hybrid DFT (HSE06) run on Na₃ScBr₆ (C2) finished: calculated direct band gap = 4.72 eV